{"compound": "orthorhombic SnGe2Se6", "space_group": "No. 43", "method": "HSEsol", "calculated minimum direct band gap [eV]": 2.54, "calculated electronic band gap Eg with SOC included [eV]": 2.44, "theoretical density [g/cc]": 4.49, "energy relative to the most stable decomposition products [meV per atom]": 14}
{"compound": "cubic Cs7TlI8", "space_group": "No. 225", "system": "nonmagnetic calculation", "method": "HSEsol", "formation energy from the elements [eV per atom]": -1.6}
{"compound": "orthorhombic CsAuBrCl2", "space_group": "No. 44", "method": "r²SCAN+rVV10", "mean atomic volume [Å³ per atom]": 30}
{"compound": "trigonal Na2Cd4S5", "space_group": "No. 156", "method": "r²SCANh", "total magnetic moment per atom [μ_B/atom]": 0.0}